Calculated properties

formula, system, method, remark, net reaction energy per atom removed [eV]
(0001) facet of LaF3, "reaction La* + 3 F* + NMe3(g) → La vacancy + LaF3(NMe3)(g) at a top La atom (originally bonded to 9 F), lateral cell area of 1.33 nm²", r2SCAN+rVV10, not checked against measurements, 5.15
a-HfO2 with an areal fluorine density of 6.7×10¹⁴ cm⁻², "reaction Hf* + 4 F* + 4 HCOOH(g) → Hf vacancy + Hf(HCOO)4(g) + 4 HF(g) at a top Hf atom (originally bonded to 5 F and 1 O), lateral cell area of 1.19 nm²", RPBE//r2SCAN+rVV10, "r2SCAN+rVV10 missed its lab check on which materials etch; one patch of a glass that a learned potential made; the surface is metastable, as it has a lower form", 3.23